Simulation summary

ωB97X-D3(BJ) gives the gas-phase protolysis MgCp2 + HCl → MgCpCl + CpH a Mg-C distance (reacting bond in the first reactant) of 2.32 Å, a Mg-C Mayer bond order (reacting bond in the first reactant) of 1.33, a Hirshfeld charge on the Mg in the first reactant of 0.49 e, a H-Cl distance (reacting bond in the second reactant) of 1.28 Å and a H-Cl Mayer bond order (reacting bond in the second reactant) of 0.99.